Simulation summary

* Fr4Na3AgS4 (C2/m, #12): DFT-HSE06 calculated band-gap energy 2.27 eV
* Ag2BrI (P63mc), sheet, 1 layer: PBE0@PBE calculated band-gap energy 3.48 eV